Computed values

compound; space group; system; theory; remark; result
ordered Cd0.75Zn0.25Se0.75Te0.25; Pm, No. 6; -1.6% biaxial strain parallel to (010); hybrid DFT (HSE06); -; calculated energy gap 1.65 eV
SrAg5; F-43m; -; AM05; -; mean density of states in a window of roughly ±0.2 eV centred on E_F 0.463 states/eV per atom
ordered Ga1.5Al0.5P0.5As0.5Bi; Pmm2, No. 25; -; HSEsol+SOC; doubtful: it includes the strain energy of another functional's geometry; energy of mixing ΔE_mix (reference states: Ga3AlPAs3 and Ga3AlPBi3, both in space group Pmm2) 56.18 meV per atom
ordered SrAl1.5Ga0.5S2Se2; Pm, No. 6; -; r2SCAN+D4; -; formation energy -1.54 eV per atom
MgIn2HfO6; R3; -4.5% uniaxial strain along [11-20], other dimensions held; hybrid DFT (HSE06); without LO-TO splitting; highest phonon wavenumber at q = 0 (without LO–TO splitting) 716 cm⁻¹
CuHfSn; P63mc; -; PET-OMat-S (machine-learned potential); -; V/N 18.7 Å^3/atom
La2NiGa; Amm2, No. 38; with the lattice vectors of La2PtGa; OFR2; -; "mean density of states in a window of roughly ±0.2 eV centred on E_F 1.242 states/eV per atom; mean Fermi velocity ⟨v_F⟩ 1.909 10⁵ m/s"
ZrTi3Mo6Cr2; R3m; -; DFT (LDA); doubtful: it includes the strain energy of another functional's geometry; formation energy 0.00 eV per atom